DFT results

Compound; Space group; Method; Remark; Formation energy referenced to the P63mc phases of GaP and AlP [meV atom⁻¹]
orthorhombic Al2GaP3; Cmc21, no. 36; WC; doubtful: it includes the strain energy of another functional's geometry; 2.261